Calculated properties

[DFT-PBEsol] NaGeSb (P63mc), +2% biaxial strain in the (0001) plane (remark: without LO-TO splitting): ω_max(Γ) = 209 cm^-1